First-principles data

Compound & Symmetry & Method & Remark & Result \\
\hline
HfNi$_2$P$_2$ & I4/mmm, tetragonal & BEEF-vdW & - & density of states within about 0.2 eV of the Fermi energy 0.393 states/eV per atom \\
CaAlGa$_2$ & Cmcm, orthorhombic & HSE06 & doubtful: it includes the strain energy of another functional's geometry & heat of formation -0.3 eV atom⁻¹ \\